Task: estimate the HSE06 result for SrPbO$_{2}$ (Pmc2$_{1}$, orthorhombic) (remark: doubtful: it includes the strain energy of another functional's geometry).
Answer: enthalpy of mixing ΔH$_{mix}$ from the Pbcm end members PbO and SrO 33.33 meV atom⁻¹